Simulation summary

crystal & symmetry & system & method & result \\
\hline
monoclinic Al$_{3}$InSb$_{4}$ (010) & #8 & 11.1 Å film & DFT-HSE06 & EA 4.05 eV \\
rhombohedral YCaPS & #160 & - & DFT-HSE06 & a-axis length 4.028 angstrom; c 19.87 angstrom; volumetric mass density 3.426 g/cm3; average nearest-neighbor distance 2.818 angstrom; average bond length from P to its 6 closest atoms 2.822 angstrom \\